Task: estimate the transition-state theory on rev-vdW-DF2//r2SCAN+rVV10 result for (dimethylamino)trimethylsilane adsorbed on hydroxylated hexagonal La2O3(0001) (10.0 OH/nm²) (1.20 nm² periodic slab, gas held at 10 Pa) (remark: not checked against measurements; the slab has a lower form; the surface has many forms, and lower ones may exist).
Answer: lg θeq for molecular adsorption at 250 °C, with no reactions considered -8.3

Q: What does HISS give for nitrogen incorporated in place of oxygen in an amorphous In-Zn-O network (In-to-Zn ratio of 2 to 1) (O site, d(In–O) = 2.05, 2.11, 2.13 Å in the defect-free cell) (remark: a learned potential made the glass; not checked against measurements, and a related check on crystals missed; a single hole may be bound too weakly; one site in one model)?
A: The effective electron–electron correlation energy U is 0.80 eV.

Task: estimate the r2SCAN+rVV10//rev-vdW-DF2 result for a SiF adsorbate layer on Si-terminated PtSi(011), indexed with b < a < c (in-plane cell area 1.58 nm²) (remark: not checked against measurements; the surface itself rearranges; at best metastable in rev-vdW-DF2; a forced packing, past saturation).
Answer: adlayer formation energy per adsorbate at 12.7 nm⁻², from HF(g), SiH4(g) and H2(g) -1.01 eV

Task: estimate the PBE0-D3(BJ)//ωB97X-D3(BJ) result for the gas-phase dissociative electron attachment e⁻ + SiMe(OH) → Si(OH)⁻ + CH3 (remark: not checked against measurements).
Answer: thermochemical reaction threshold ΔE(0 K) 2.56 eV

Task: estimate the HSE06 hybrid DFT result for O interstitial in an amorphous Ga-Zn mixed oxide (Ga:Zn = 5:1 by moles of metal) (at a site where it rests at charge 0 as a peroxide ion, with O bonded to Ga at 1.84 Å, and O bonded to Ga at 1.87 Å, Ga at 1.93 Å) (remark: a learned potential made the glass; not checked against measurements, and a related check on crystals missed; a single hole may be bound too weakly; one site in one model; a lower form of another sort isn't counted).
Answer: effective electron–electron correlation energy U -0.75 eV

Task: estimate the PBE0-D3(BJ)//ωB97X-D3(BJ) result for the reaction of NbCl5 with HI to form NbCl4I and HCl in the gas phase (remark: the same calculation in ωB97M-V missed its lab check on transition metals' reaction enthalpies).
Answer: 298 K reaction enthalpy 3.5 kJ mol⁻¹

Q: What does HISS give for Si on N's site next to a vacancy of N in β-Si3N4 (space group P63/m) (on the N site with 3 Si neighbours at a mean 1.73 Å and the N site with 3 Si neighbours at a mean 1.74 Å, net spin 1 μB at charge +1 and 0 μB at charge 0, in a metastable form at charge 0)?
A: The mass-weighted lattice relaxation ΔQ between the +1 and 0 charge states is 1.58 amu^½ Å and the maximum displacement of any atom between the q = +1 and q = 0 geometries is 0.21 angstrom.

Task: estimate the B2GP-PLYP-D3(BJ)//ωB97X-D3(BJ) result for the gas-phase dissociative ionization e⁻ + Ti(NH2)2 → Ti(NH2)⁺ + NH2 + 2 e⁻ (remark: not checked against measurements).
Answer: thermochemical reaction threshold ΔE(0 K) 10.28 eV

Q: What does r2SCAN+rVV10 give for the reaction [C4H7O]* + Ru(tmm)(CO)3 → [C4H7O]Ru(tmm)(CO)2* + CO (Ru(tmm)(CO)3 = tricarbonyl(trimethylenemethane)ruthenium) at a full inhibitor layer of butanal (bound by butanal → C4H7O* + ½ H2; 5.6 per nm²) on clean TiN(100) surface (A = 1.78 nm² per cell) (remark: not checked against measurements; an unconfirmed saddle; its electronic state is in doubt)?
A: The activation energy from the adsorbed state is 2.92 eV.

Q: What does ωB97M-V//ωB97X-D3(BJ) give for the gas-phase dissociation ZnEt(OEt) → Zn(OEt) + C2H5 (remark: not checked against measurements)?
A: The dissociation energy at 0 K is 2.97 eV.

Q: What does transition-state theory on optB88-vdW//r2SCAN+rVV10 give for the reaction O-H* + MoO2Br2 → O-MoO2Br* + HBr on amorphous WO3 with an OH density of 4.1 nm⁻², as a model of native W oxide (1.46 nm² periodic slab, gas held at 10 Pa) (remark: r2SCAN+rVV10 missed its lab check on sticking probabilities; one patch of a glass that a learned potential made)?
A: The Arrhenius parameter Ea for the rate constant from the adsorbed state at 250 °C is 0.58 eV, the log10 of the rate constant from the adsorbed state in s⁻¹ at 250 °C is 6.5, the log10 of the reverse rate constant in s⁻¹ at 250 °C is 9.9 and the log10 of the reaction probability at 250 °C is -3.8.

Q: What does B2GP-PLYP-D3(BJ)//ωB97X-D3(BJ) give for the gas-phase dissociative electron attachment e⁻ + In(C5Me5)Me → In(C5Me5) + CH3⁻ (remark: not checked against measurements)?
A: The thermochemical reaction threshold ΔE(0 K) is 0.25 eV.